crystal & space group & system & theory & remark & Al 2p core-level shift relative to the perfect crystal [eV] \\
\hline
alpha-Al2O3 & R-3c & Cl on O's site next to Ge on Al's site, charge 0, atom: Al with 5 O at 1.79 to 2.01 Å and 1 Cl at 2.13 Å, 2.1 Å from the defect & PBEsol ΔSCF on r2SCAN geometries & such values missed their lab check, which had only other elements & -0.01 \\